Within the RPA on the rivals' mixture (on r2SCAN's orbitals), cubic ZrAuIn (space group F-43m, no. 216) is found to have an energy above the rivals' mixture by the RPA of -21 meV per atom.